- rupture of the silicon–carbon bond of the low-k organosilicate model compound Si(OH)3-CH3 by the OH⁻ anion in an aqueous medium, 3 further explicit waters, etchant at 1 mol/L, associative path: r2SCAN-D4/SMD//B3LYP-D4 (remark: this method missed its lab check) activation free energy at 25 °C (largest rise from the reactants or any earlier minimum) 128.5 kJ mol⁻¹, log10 of the pseudo-first-order Eyring rate constant per bond in s⁻¹ at 25 °C and 1 mol/L etchant -9.7
- rock salt Al0.75Sc0.25N with In on 8.33% of the cation sites, stress-free, one quasi-random Al32Sc12In4N48 cell: LDA (remark: the same calculation in r2SCAN+rVV10 missed its lab check) total energy relative to the wurtzite structure 122.6 meV per formula unit
- non-crystalline In–Ga–Zn oxide with [In]:[Ga]:[Zn] = 2:1:1, O atom (neighbours Zn at 1.89 Å (which has 3 O), Zn at 2.00 Å (4 O), In at 2.11 Å (5 O), In at 2.26 Å (6 O); 2.7 Å from the defect) at an O vacancy holding one H (charge +1; as H on metal; the missing O was bonded to 2 In and 2 Zn; nearest metals Zn at 2.0 Å, In at 2.2 Å, In at 2.2 Å, Zn at 2.5 Å and Zn at 3.5 Å): LAK ΔSCF on r2SCAN geometries (remark: not checked against measurements; a learned potential made the glass; without the cell's charged background, about 0.2 eV higher per unit of positive charge) O 1s core-level shift (CLS) from the mean O binding energy in the pristine film 0.76 eV
- gas-phase dissociative ionization e⁻ + BCl2(OtBu) → BCl(OtBu) + Cl⁺ + 2 e⁻: PBE0-D3(BJ)//ωB97X-D3(BJ) (remark: not checked against measurements) thermochemical threshold at 0 K 17.96 eV
- cation-codoped polar orthorhombic Hf0.5Zr0.5O2 containing Gd (12.5% of cation sites) and Ta (12.5% of cation sites), stress-free, one quasi-random Hf12Zr12Gd4Ta4O64 cell, lowest unconstrained path found for polarization reversal in 32 formula units: r2SCAN+rVV10 (remark: not checked against measurements; the saddle is unconfirmed; may be too low) polarization reversal barrier 21.6 meV per formula unit
- reorganized form of the bare monoclinic HfO2 (001) facet after HCl adsorption to a coverage of 5.7 nm⁻², 1.05 nm² cell: r2SCAN+rVV10 (remark: a rebuilt layer, which a real surface needn't reach) mean net atomic charge (Bader) before modification, surface Hf that gains 1 added Cl neighbours 2.65 e, q_Hf from Bader analysis, averaged over surface Hf with 1 bonded added Cl, after modification 2.69 e, avg. Hf-O back bond length, surface before modification, intact bonds, surface Hf with 1 added Cl 2.099 angstrom, d_bb(Hf–O), mean over intact back bonds, after modification, surface Hf bonded to 1 added Cl 2.113 angstrom
- a single Cu adatom on Ru(10-10): transition-state theory on r2SCAN+rVV10 with PBEsol's prefactor (remark: this method missed its lab check on barriers; the slab's magnetism may be an artefact) hopping rate per path in the easiest direction at 25 °C 1.1e+08 s⁻¹, hopping rate per path in the easiest direction at 100 °C 9.2e+08 s⁻¹, hopping rate per path in the easiest direction at 250 °C 1.1e+10 s⁻¹, hopping rate per path in the easiest direction at 400 °C 4.3e+10 s⁻¹
- substitutional Pd on the Mo site in freestanding 2H-MoSe2 monolayer: dielectric-dependent range-separated hybrid r2SCAN (remark: a charge is only barely stable) most stable charge state for E_F at midgap 0.00 e, highest accessible stable charge state q 1 e, lowest thermodynamically stable charge state -2 e
- ordered In0.125Al0.875N [Cm], As_In, an ordered alloy: HSE06 (remark: a further charge may be stable) highest stable charge q 2 e, lowest stable defect charge state 0.00 e
- loss of Cl⁻ from gaseous InCl2(AsH3)⁻ to give InCl(AsH3): ωB97M-V//ωB97X-D3(BJ) (remark: not checked against measurements) energy of dissociation at 0 K 1.64 eV
- (Zn, Ta)-codoped w-AlN with Zn on 33.3% and Ta on 16.7% of cation sites, stress-free, one quasi-random Al24Zn16Ta8N48 cell, lowest unconstrained path found for polarization reversal in 48 formula units: r2SCAN+rVV10 transition-state cell volume normalized per cation site 23.58 Å³, saddle-point c/a ratio 1.629, calculated energy gap (at the transition state) 1.62 eV
- gas-phase reaction Co(MeCp)(C2H4)2 + H2 → CoH(C2H4)2 + MeCpH: PBE0-D3(BJ) absolute value of the TS imaginary frequency 1009 1/cm, transition-state H-H bond length (bond being broken) 1.131 angstrom, r‡(Co···C), breaking 2.236 angstrom, internuclear distance of the partially formed C-H bond in the activated complex 1.423 angstrom, internuclear distance of the partially formed Co-H bond in the activated complex 1.539 angstrom
- clean (110) facet of Mo, reaction Mo(C6H6)2 → C12H11Mo* + H* (by C-H scission) at a full inhibitor layer of butanethiol (bound by BuSH → C4H9S* + ½ H2; 5.9 per nm²), less one molecule per cell,, 1.54 nm² cell, gas at 10 Pa: transition-state theory on rev-vdW-DF2//r2SCAN+rVV10 (remark: not checked against measurements; a spectator ligand has slipped on or left its metal; a structure isn't fully relaxed; assumes that the H is carried off; with estimated vibrations) log₁₀ of the net reaction rate per surface site (s⁻¹) at 150 °C, side reactions ignored -31.6, log₁₀ of the net reaction rate per surface site (s⁻¹) at 250 °C, side reactions ignored -25.7, log₁₀ of the net reaction rate per surface site (s⁻¹) at 350 °C, side reactions ignored -21.7
- O vacancy near the monoclinic-HfO2(001)/amorphous-SiO2 interface, 2.2 Å into the amorphous SiO2 from interface 1, total charge 0, reaction: Si-Si + H2 → Si-H + H-Si: r2SCAN (remark: one path at one site in one model; an end point may not be fully relaxed; may include a change elsewhere in the stack; the path dips below its end; not checked against measurements) formation energy of the final state from the neutral site and gas-phase H2 -0.61 eV
- polar orthorhombic ZrO2 containing Ge on 6.25% of the cation sites in a planar arrangement, adjacent cation planes normal to the b axis being filled in turn, stress-free, Zr30Ge2O64 cell, uniform polarization reversal through the tetragonal structure: r2SCAN+rVV10 (remark: this method missed its lab check; the path passes a structure below both polar states; real films switch at far lower fields) forward-switching intrinsic E_c, from the steepest gradient of the energy–polarization path 10.6 MV/cm, backward-switching intrinsic E_c, from the steepest gradient of the energy–polarization path 10.5 MV/cm
- Si(100)-(2×1), with one F on each dimer atom, etch step (*Si)2(*SiF)GeF + F(g) → (*Si)2GeF2 + *SiF• (F• breaking the Ge-Si dimer bond, from the Ge side; Ge in place of the reacting Si atom), 1.18 nm² cell: HSE06-D3(BJ)//r2SCAN+rVV10 (remark: not checked against measurements) reaction energy with the separated reactants as the zero of energy -3.00 eV
- Cl_Mo defect 3.1 Å beneath the Si-terminated surface of tetragonal MoSi2(112), Cl relaxes off the site: rev-vdW-DF2 vertical position of Cl above the clean surface's outermost atoms -2.67 angstrom, distance of Cl from the ideal lattice position 0.98 angstrom, shortest Cl–Si distance 2.31 angstrom, Bader net atomic charge Q(Cl) -0.93 e, largest shift in a host atom's position 0.71 angstrom
- excess Cu atom in non-crystalline ZrB2, relaxed from the largest voids, mean over sites: PBEsol on r2SCAN geometries (remark: not checked against measurements; a learned potential made the glass) incorporation energy with respect to bulk Cu -0.08 eV
- orthorhombic Hf0.5Zr0.5O2 capacitor with TiN(111) electrodes and an excess of 5.6 oxygen atoms per nm², O atom (bonded to 1 B at 1.49 Å, 3 Hf at 2.17 to 2.27 Å and 1 Zr at 2.65 Å; bonded to the added B; 2.6 Å into the orthorhombic Hf0.5Zr0.5O2 from the electrode's outer plane that the polarization points towards) at interstitial B (1.6 Å into the orthorhombic Hf0.5Zr0.5O2 from the electrode's outer plane that the polarization points towards) in a stack: LAK ΔSCF on r2SCAN geometries (remark: atoms' shifts narrowly missed their lab check; one small model of the interface; the oxide has a head-to-head domain wall; includes a wider rearrangement of the stack; atoms move off their sites; the shift's zero is unsure by a few tenths of an eV) core-level O 1s binding-energy shift (relative to the mean line 3 to 5.5 Å from the metal in the orthorhombic Hf0.5Zr0.5O2 without the defect) 0.29 eV
- InGaZnO4 (amorphous, low density, 4.75 g/cm³), Ga atom (bonded to 4 O; 3.05 Å from the defect) at interstitial H (charge +1; as a hydroxyl; nearest metals In at 2.6 Å, In at 2.6 Å, In at 3.0 Å, Ga at 3.0 Å and Zn at 3.3 Å): r2SCAN (remark: not checked against measurements; a learned potential made the glass; without the cell's charged background, about 0.2 eV higher per unit of positive charge; with the core hole its sign may differ) initial-state ΔBE(Ga 1s) vs. the Ga mean in the defect-free film 0.02 eV, ΔE_B(Ga 1s, initial state) with respect to the same site in the defect-free cell 0.18 eV
- the gas-phase reaction Al(CH3)I2 → AlI + CH3I: ωB97M-V//PBE0-D3(BJ) (remark: this method missed its lab check on main-group barriers; the program warned about an electronic state) activation enthalpy ΔH‡ at 298 K, one step 386.4 kJ mol⁻¹
- an isolated pair of neutral Ni and Se atoms, lowest electronic state found, relative to the separate atoms: scalar-relativistic r2SCAN (remark: not checked against measurements) interatomic potential at 0.25 Å 9761.6 eV, interatomic potential at 0.3 Å 6429.1 eV, interatomic potential at 0.35 Å 4285.6 eV, interatomic potential at 0.4 Å 2911.8 eV, interatomic potential at 0.45 Å 2057.5 eV, interatomic potential at 0.5 Å 1503.5 eV
- c-BP, Si_P, charge -1, no free-carrier scattering: HSE06 (partly with r2SCAN force constants) + T-matrix and Boltzmann transport (remark: the same calculation in r2SCAN missed its lab check on dopants that give free carriers; the change in the bonds probably reaches beyond the atoms calculated) κ_ph (T = 300 K, n_def = 1 × 10¹⁷ cm⁻³) 536 W m⁻¹ K⁻¹, phononic thermal conductivity at 300 K with 1 × 10¹⁸ defects per cubic centimeter 535 W m⁻¹ K⁻¹, 300 K lattice thermal conductivity at a defect density of 1E19 cm-3 531 W m⁻¹ K⁻¹, κ_L at 300 K with 1 × 10²⁰ defects/cm³ 496 W m⁻¹ K⁻¹, κ_ph (T = 300 K, n_def = 1 × 10²¹ cm⁻³) 357 W m⁻¹ K⁻¹
- P21/c HfO2 with 12.5% of the cations replaced by Gd, charge-balanced by O vacancies at 3.12% site concentration, stress-free, one quasi-random Hf28Gd4O62 cell: r2SCAN+rVV10 lattice angle β 98.8 °, crystal volume per cation-sublattice site 35.13 Å³